Calculated properties

Compound; Space group; Case; Theory; Remark; Result
hexagonal La2O3; P-3m1; B on O's site, on the 1a site with 6 La + 6 O neighbours at a mean 2.94 Å; HSE; -; "d_min(B–O), q = +5 1.37 Å; B displacement from the ideal lattice site, charge state +5 0.80 Å; d_min(B–O), q = +3 1.41 Å; B displacement from the ideal lattice site, charge state +3 0.34 Å; d_min(B–O), q = +1 1.43 Å; B displacement from the ideal lattice site, charge state +1 0.21 Å"
cubic scandium oxide; -; B_Sc defect, 24d site, 6-fold O coordination, mean distance 2.12 Å; HSE; -; "d_min(B–O), q = -2 1.39 Å; B displacement from the ideal lattice site, charge state -2 1.54 Å"
disilicon dinitride oxide; #36; B_i defect; HSE; -; d_min(B–O), q = -3 1.46 Å
HZO; #65; B_Zr defect; r²SCAN; -; "d_min(B–O), q = +3 1.41 Å; B displacement from the ideal lattice site, charge state +3 1.11 Å; d_min(B–O), q = 0 1.40 Å; B displacement from the ideal lattice site, charge state 0 1.21 Å"
polar orthorhombic zirconia; -; B_O defect, substitutional site 4a, first coordination shell 4 × Zr and 3 × O, average site-to-neighbour distance 2.35 Å; DD-RSH-CAM; this charge state isn't settled; "d_min(B–O), q = +3 1.45 Å; B displacement from the ideal lattice site, charge state +3 1.52 Å; d_min(B–O), q = +1 1.48 Å; B displacement from the ideal lattice site, charge state +1 1.11 Å; d_min(B–Zr), q = -3 2.13 Å; B displacement from the ideal lattice site, charge state -3 0.13 Å"
B-tantalum pentoxide; #15; B_Ta defect; HSE; this charge state isn't settled; "d_min(B–O), q = +4 1.46 Å; B displacement from the ideal lattice site, charge state +4 1.66 Å; d_min(B–O), q = +3 1.36 Å; B displacement from the ideal lattice site, charge state +3 1.44 Å; d_min(B–O), q = +1 1.43 Å; B displacement from the ideal lattice site, charge state +1 0.99 Å"
anatase (titanium dioxide); -; B_O defect; HSE; -; "d_min(B–O), q = +5 1.37 Å; B displacement from the ideal lattice site, charge state +5 2.32 Å"
rocksalt magnesium oxide; -; B_Mg defect; r²SCAN; -; "d_min(B–O), q = 0 1.54 Å; B displacement from the ideal lattice site, charge state 0 0.69 Å; d_min(B–O), q = -1 1.38 Å; B displacement from the ideal lattice site, charge state -1 0.64 Å"
ferroelectric lithium tantalate; #161; B_Ta defect; DD-RSH-CAM; this charge state isn't settled; "d_min(B–O), q = +4 1.37 Å; B displacement from the ideal lattice site, charge state +4 1.47 Å; d_min(B–O), q = +3 1.37 Å; B displacement from the ideal lattice site, charge state +3 1.44 Å; d_min(B–O), q = -2 1.38 Å; B displacement from the ideal lattice site, charge state -2 1.11 Å"
cubic Y2O3; Ia-3; B on Y's site, on the 8a site with 6 O neighbours at a mean 2.28 Å; DD-RSH-CAM; this charge state isn't settled; "d_min(B–O), q = +4 1.38 Å; B displacement from the ideal lattice site, charge state +4 1.22 Å; d_min(B–O), q = +3 1.37 Å; B displacement from the ideal lattice site, charge state +3 1.30 Å; d_min(B–O), q = +1 1.37 Å; B displacement from the ideal lattice site, charge state +1 1.28 Å"
YAG (Y3Al5O12); Ia-3d; B on O's site; DD-RSH-CAM; this charge state isn't settled; "d_min(B–O), q = +5 1.44 Å; B displacement from the ideal lattice site, charge state +5 2.43 Å; d_min(B–O), q = +3 1.46 Å; B displacement from the ideal lattice site, charge state +3 1.59 Å; d_min(B–O), q = +2 1.50 Å; B displacement from the ideal lattice site, charge state +2 1.28 Å"
MgAl2O4 spinel; Fd-3m; B on Al's site; r²SCAN; this charge state isn't settled; "d_min(B–O), q = +3 1.47 Å; B displacement from the ideal lattice site, charge state +3 0.65 Å; d_min(B–O), q = +1 1.40 Å; B displacement from the ideal lattice site, charge state +1 0.92 Å; d_min(B–O), q = 0 1.39 Å; B displacement from the ideal lattice site, charge state 0 0.86 Å"
alpha-Ga2O3; R-3c; interstitial B; DD-RSH-CAM; -; "d_min(B–O), q = +3 1.38 Å; d_min(B–O), q = +1 1.51 Å"
rutile germanium dioxide; #136; B_Ge defect; r²SCAN; this charge state isn't settled; "d_min(B–O), q = +3 1.42 Å; B displacement from the ideal lattice site, charge state +3 0.84 Å; d_min(B–O), q = +2 1.46 Å; B displacement from the ideal lattice site, charge state +2 0.73 Å; d_min(B–O), q = 0 1.40 Å; B displacement from the ideal lattice site, charge state 0 0.99 Å"
alpha-quartz SiO2; P3221; interstitial B; r²SCAN; -; "d_min(B–O), q = +3 1.51 Å; d_min(B–O), q = +1 1.31 Å; d_min(B–O), q = -1 1.30 Å; d_min(B–O), q = -2 1.43 Å"
rutile tin dioxide; -; B_Sn defect; DD-RSH-CAM; -; "d_min(B–O), q = +3 1.41 Å; B displacement from the ideal lattice site, charge state +3 0.96 Å; d_min(B–O), q = +2 1.44 Å; B displacement from the ideal lattice site, charge state +2 0.89 Å; d_min(B–O), q = 0 1.40 Å; B displacement from the ideal lattice site, charge state 0 1.19 Å"
ZnInGaO4; R3m; B on O's site, on the 3a site with 3 Ga neighbours at a mean 1.91 Å; HSE; this charge state isn't settled; "d_min(B–O), q = +5 1.37 Å; B displacement from the ideal lattice site, charge state +5 2.48 Å; d_min(B–O), q = +3 1.39 Å; B displacement from the ideal lattice site, charge state +3 2.55 Å"
rhombohedral yttrium oxyfluoride; -; B_i defect; DD-RSH-CAM; -; "d_min(B–O), q = +3 1.35 Å; d_min(B–O), q = +1 1.40 Å; d_min(B–O), q = 0 1.49 Å; d_min(B–O), q = -1 1.32 Å; d_min(B–O), q = -2 1.41 Å; d_min(B–O), q = -3 1.48 Å"
zircon-type hafnium silicate; -; B_O defect; r²SCAN; -; "d_min(B–O), q = +5 1.47 Å; B displacement from the ideal lattice site, charge state +5 1.85 Å; d_min(B–O), q = +3 1.48 Å; B displacement from the ideal lattice site, charge state +3 1.84 Å; d_min(B–O), q = +2 1.50 Å; B displacement from the ideal lattice site, charge state +2 1.46 Å"
α-alumina; -; B_O defect; DD-RSH-CAM; -; "d_min(B–O), q = +5 1.44 Å; B displacement from the ideal lattice site, charge state +5 2.37 Å; d_min(B–O), q = +3 1.39 Å; B displacement from the ideal lattice site, charge state +3 1.41 Å; d_min(B–O), q = +2 1.49 Å; B displacement from the ideal lattice site, charge state +2 1.23 Å"
HfO2; P42/nmc; interstitial B; DD-RSH-CAM; this charge state isn't settled; "d_min(B–O), q = +3 1.47 Å; d_min(B–O), q = -3 1.44 Å"
Dy2O3; Ia-3; interstitial B; r²SCAN; this charge state isn't settled; "d_min(B–O), q = +3 1.38 Å; d_min(B–O), q = +2 1.37 Å"
wurtzite zinc oxide; #186; B_O defect; r²SCAN; -; "d_min(B–O), q = +3 1.39 Å; B displacement from the ideal lattice site, charge state +3 2.60 Å"
cuprous oxide; Pn3̄m; B-for-Cu substitution; DD-RSH-CAM; this charge state isn't settled; "d_min(B–O), q = +1 1.39 Å; B displacement from the ideal lattice site, charge state +1 0.65 Å; d_min(B–O), q = 0 1.35 Å; B displacement from the ideal lattice site, charge state 0 0.57 Å"